DFT results

* C5TaZr4 (I4/mmm, tetragonal): DFT (LDA) average volume per atom 12.2 Å³ per atom
* 10H-zinc(II) sulfide, +1.5% biaxial strain in the (10-10) plane: DFT-PBE average electron effective mass 0.17 m_0; vs experiment: unstrained ZnS (phase not stated): electron mass 0.28 m_e (at Γ)
* cesium tetrahydroaluminate (Pnma, orthorhombic): DFT (LDA) average electron effective mass 1.03 m_0
* C14 Laves phase Fe2Ti (P63/mmc, hexagonal): rVV10 net magnetic moment μ 0.35 μ_B/atom
* Li4SrSe2I2 (P4/mmm), -2% uniaxial strain along [110]: DFT-PBE computed band gap Eg 2.04 eV
* rock-salt niobium(IV) carbide (Fm-3m, cubic): DFT-PBEsol lattice parameter a 4.448 Å, ρ_calc 7.918 g cm⁻³, average distance from each atom to its closest neighbor 2.224 Å, shortest Nb–neighbor distance in the first coordination shell 2.224 Å, distance from niobium to the furthest atom in its first coordination sphere 2.224 Å; vs experiment: a = 4.458 Å (fcc), density 7.82 g/cm³ (cubic, theoretical (fully dense))
* Si3Sn (P-4m2): DFT-PBE (remark: without LO-TO splitting) maximum zone-center phonon frequency (no LO-TO splitting) 443 cm-1
* GaNi2Cu (Fm-3m): DFT-PBEsol ρ_calc 9.177 g cm⁻³, average distance from each atom to its closest neighbor 2.451 Å, lattice parameter a 5.661 Å, ⟨dNN⟩ (Ga site, 8-fold coordination) 2.451 Å